DFT-r2SCAN predicts that AlPaMoO7 (R3m, #160) has a ΔEf of -2.9 eV/atom.
DFT-r2SCAN gives lanthanum metaborate (C2, #5) a ΔEf of -2.9 eV/atom.
DFT-r2SCAN gives Cu2ZnTcO6 (P-1, #2) a ΔEf of -1.2 eV/atom.
DFT-PBE predicts that LaIr3 (R-3m, #166) has a ΔEf of -0.5 eV/atom.
optB86b-vdW predicts that 2H-niobium disulfide has a ΔEf of -1.1 eV/atom. Experimentally, NbS2 (phase not stated) has a formation enthalpy of -356 kJ/mol, or -1.23 eV/atom (298.15 K).
r2SCAN+U predicts that RbTiF4 (P4/mmm, #123) has a ΔEf of -3.5 eV/atom.
r2SCAN+rVV10 predicts that NaNb3Se6 (P-62m, #189) has a ΔEf of -1.1 eV/atom.
r2SCAN+U gives Na11HgMo4F22 (P1, #1) a ΔEf of -2.8 eV/atom.
r2SCAN+rVV10 gives FeSn3O3N (Imm2, #44) a ΔEf of -1.0 eV/atom.
r2SCAN+rVV10 gives Tl2MnGeTe4 (I-42m, #121) a ΔEf of -0.3 eV/atom.
DFT-PBE gives Sc3Ir2Ga3 (P-6m2, #187) a ΔEf of -0.8 eV/atom.
r2SCAN+rVV10 predicts that CsPd2Hg3 (P6/mmm, #191) has a ΔEf of -0.3 eV/atom.
DFT-r2SCAN gives Ca2LaF7 (I4/mmm, #139) a ΔEf of -4.3 eV/atom.
DFT-r2SCAN predicts that TiAg2Au (P4/nmm, #129) has a ΔEf of -0.2 eV/atom.
DFT-r2SCAN gives Mg5CdSn3 (P3m1, #156) a ΔEf of -0.2 eV/atom.
rev-vdW-DF2 gives TaSCl (R3m, #160) a ΔEf of -1.2 eV/atom.
DFT-PBE predicts that ScPtIn (P-62m, #189) has a ΔEf of -0.9 eV/atom.
r2SCAN+rVV10 predicts that Rb2AgPS4 (P-1, #2) has a ΔEf of -0.9 eV/atom.
DFT-r2SCAN gives Sc2Fe2C3 (C2/m, #12) a ΔEf of -0.3 eV/atom.
DFT-r2SCAN predicts that Fe9Rh3Ir4 (Pm-3m, #221) has a ΔEf of -0.2 eV/atom.
DFT-r2SCAN predicts that KNaPtAs2 (Cmcm) has a ΔEf of -0.6 eV/atom.
DFT-r2SCAN gives MgSc2O4 (Fd-3m) a ΔEf of -3.6 eV/atom.
DFT-PBE predicts that Heusler LuCu2In (Fm-3m, #225) has a ΔEf of -0.3 eV/atom.
r2SCAN+rVV10 predicts that LiHg2Br5 (Cm, #8) has a ΔEf of -0.8 eV/atom.
r2SCAN+D4 gives AlH2(BH4) (Pban) a ΔEf of 0.1 eV/atom.
DFT-r2SCAN gives MgTiNb2S6 (Cm, #8) a ΔEf of -1.4 eV/atom.
DFT-PBE predicts that LuCo2Si2 (I4/mmm, #139) has a ΔEf of -0.8 eV/atom.
DFT-r2SCAN predicts that LuAgF4 (I4/mcm, #140) has a ΔEf of -3.3 eV/atom.
r2SCAN+rVV10 predicts that Rb3TiS3Br (P21) (no spin) has a ΔEf of -1.6 eV/atom.
DFT-r2SCAN predicts that uranium trioxide (Pnma, #62) has a ΔEf of -3.2 eV/atom. When UO3 (γ) is measured, the formation enthalpy is -1223.8 kJ/mol (298.15 K).
DFT-PBE gives AuCu3-type MgPd3 a ΔEf of -0.5 eV/atom.
r2SCAN+rVV10 gives ordered Mg0.75Cd0.25S (P-43m, #215) a ΔEf of -1.4 eV/atom.